DFT results

the gas-phase protolysis SiCl4 + CH3SH → SiCl3SCH3 + HCl by ωB97X-D3(BJ) => length of the newly formed H–Cl bond in the second product 1.28 Å, BO_Mayer(H–Cl) of the new bond in product 2 0.99
reactant-side complex (gas-phase protolysis, BCl$_2$OH + H$_2$O → BCl(OH)$_2$ + HCl), singlet by ωB97X-D3(BJ) => separation of the hydrogen and chlorine atoms between which the reaction forms a bond 2.76 Å, H–Cl Mayer BO (bond made in the reaction) 0.03